{"compound": "BaSrCuO2Br(11-20)", "space_group": "#160", "system": "t_film = 6.1 Å", "method": "DFT (PBE)", "IP [eV]": 3.1}
{"compound": "InGaAl2N4(11-20)", "space_group": "#156", "system": "t_film = 4.9 Å", "method": "DFT (PBE)", "IP [eV]": 5.3}
{"compound": "Sc2GaN3(10-10)", "space_group": "#164", "system": "t_film = 10.9 Å", "method": "HSE06 hybrid DFT", "IP [eV]": 4.9}
{"compound": "orthorhombic-I HfO2(001)", "system": "t_film = 15.1 Å", "method": "HSE06 hybrid DFT", "IP [eV]": 8.2}
{"compound": "LaYGeI2", "space_group": "#160", "system": "two-dimensional structure, 2-layer-thick film", "method": "r2SCAN+rVV10", "remark": "doubtful", "IP [eV]": 5.0}
{"compound": "ordered ZnS0.5Se0.5(11-20)", "space_group": "#160", "system": "t_film = 4.0 Å", "method": "DFT (PBE)", "IP [eV]": 6.0}
{"compound": "InSb-I(110)", "system": "t_film = 11.5 Å", "measured": "ionisation energy = 4.77 eV (single crystal, (110) face, 300 K, p-type, 5e14 cm-3, photoelectric emission)", "method": "DFT-LDA", "IP [eV]": 4.6}
{"compound": "In3Al2P2As3(010)", "space_group": "#8", "system": "t_film = 4.1 Å", "method": "HSE06@PBE", "IP [eV]": 5.9}